Simulation summary

When the etch step (*N)SiF3 + Cl(g) → *N• + SiClF3(g) (Cl• breaking the last Si-N back bond, from the Si side; once the site has reacted with 2 HF) on (0001)-oriented β-Si₃N₄ with a mixed surface termination of F (6.0 per nm²) and NH (6.0 per nm²) (1.50 nm² cell) is calculated with rev-vdW-DF2//r2SCAN+rVV10 (remark: not checked against measurements; without the halogen atom's spin-orbit coupling), the ΔE_ads before reaction (negative if bound) is -0.68 eV, the ΔE (separated reactants → separated products) is -0.19 eV and the reaction energy with products still adsorbed, relative to the separated reactants is -0.49 eV.